At the r2SCAN+rVV10 level, Pb2OBr2 (space group Ibam) shows a highest Γ-point phonon frequency without LO–TO splitting of 422 cm-1, a frequency of the most intense Raman mode in the 120–400 cm⁻¹ range of 132 cm-1, a Raman efficiency of the most intense line between 120 and 400 cm⁻¹ of 280.2 10⁻⁹ per cm and steradian, a total Raman scattering efficiency in the 120–400 cm⁻¹ range (excluding LO modes) of 364.0 10⁻⁹ per cm and steradian and an area of the dominant Raman band in the 120–400 cm⁻¹ window normalised to the whole-spectrum area of 6 %.